Simulation summary

r²SCAN gives NaLiPdO2 in Imm2 an electron band mass of 1.20 m_e.
r²SCAN predicts that RbSb(AsO4)2 in P-3 has an electron band mass of 0.64 m_e.
r²SCAN gives Li5AlO4 in Pbca an electron band mass of 0.61 m_e.
r²SCAN predicts that chkalovite Na2BeSi2O6 has an electron band mass of 0.51 m_e.
r²SCAN+rVV10 gives C10H9Cl2NO3 in P-1 an electron band mass of 10.00 m_e.
r²SCAN predicts that Li3CuNb4O12 in P1 has an electron band mass of 2.30 m_e.
r²SCAN gives La2BiRhO6 in P21/c an electron band mass of 0.80 m_e.
r²SCAN+rVV10 gives Mg2GeBr6 in P-31m an electron band mass of 0.82 m_e.
r²SCAN predicts that Ra2CmTaO6 in Fm-3m has an electron band mass of 0.57 m_e.
r²SCAN+rVV10 gives NaAgSnCl6 in P-31c an electron band mass of 0.58 m_e.
r²SCAN+U gives chiolite-type Na5Cr3F14 an electron band mass of 2.80 m_e.
r²SCAN+rVV10 predicts that SrTe3S6 in Cmc21 has an electron band mass of 0.55 m_e.
r²SCAN+U predicts that Co7Sb2O12 in C2 has an electron band mass of 0.39 m_e.
r²SCAN+rVV10 predicts that C18H14Cl2N2Zn in P-1 has an electron band mass of 11.00 m_e.
HSE06 + spin-orbit coupling predicts that ordered Zr0.5Ti0.5Se2 in P2/m has an electron band mass of 0.59 m_e.
r²SCAN+U+rVV10 gives HgMoCl5 in P-1 an electron band mass of 11.00 m_e.
r²SCAN predicts that Ga3VO7 in R3m has an electron band mass of 8.20 m_e.
r²SCAN predicts that NaMn(CN)3 in R-3 has an electron band mass of 1.70 m_e.
r²SCAN+rVV10 predicts that CsAg3SeS in P3m1 has an electron band mass of 0.57 m_e.
r²SCAN gives Na8GeP4 in Fd-3m an electron band mass of 0.22 m_e.
r²SCAN predicts that Ag5Pd2F12 in P-1 has an electron band mass of 11.00 m_e.
r²SCAN predicts that BaPbF6 in R-3 has an electron band mass of 0.85 m_e.
r²SCAN+U gives MnTiO4 in P21/c an electron band mass of 2.10 m_e.
r²SCAN gives K2Y2NpO6 in C2/m an electron band mass of 10.00 m_e.
r²SCAN+rVV10 predicts that Tl2Ag2TiSe4 in C222 has an electron band mass of 1.70 m_e.
r²SCAN+rVV10 gives Tl3Tb2DyTe6 in C2/m an electron band mass of 0.56 m_e.
r²SCAN predicts that ScAm2NbO6 in P21/c has an electron band mass of 1.20 m_e.
r²SCAN+U predicts that Li7Fe5O12 in C2 has an electron band mass of 7.90 m_e.
r²SCAN+rVV10 predicts that Sr3Ca2Bi4 in P21/c has an electron band mass of 0.64 m_e.
r²SCAN+U gives ZnV3(P2O7)2 in P21/c an electron band mass of 0.73 m_e.
r²SCAN gives NaBrO3 in P213 an electron band mass of 4.80 m_e.
r²SCAN predicts that La3Os2O10 in C2/m has an electron band mass of 13.00 m_e.